Pt₈CuAg₃Ga₄ in Immm / PET-OMAD-S (machine-learned potential) / energy of formation -0.38 eV per atom
Nb₂IrAl₃ in P6₃/mmc / LDA (remark: doubtful: it includes the strain energy of another functional's geometry) / energy of formation -0.60 eV per atom
ordered Zr₀.₅Ti₁.₅CoGe in Pm / PBEsol / energy of formation -0.58 eV per atom
CaHfIr in P4/nmm / vdW-DF-C09 (remark: doubtful: it includes the strain energy of another functional's geometry) / energy of formation -0.59 eV per atom
ZrCuSi₂ in P4/nmm / rev-vdW-DF2 (remark: doubtful: it includes the strain energy of another functional's geometry) / energy of formation -0.50 eV per atom
ordered PbSe₀.₇₅Te₀.₂₅ in Imm2 / HSE06 (remark: doubtful: it includes the strain energy of another functional's geometry) / energy of formation -0.55 eV per atom
aluminium orthovanadate (AlVO₄) in C2/m / PBEsol / energy of formation -2.71 eV per atom
Cd₆NiPtAu₄ in I4/mmm / PET-OMat-S (machine-learned potential) / energy of formation -0.16 eV per atom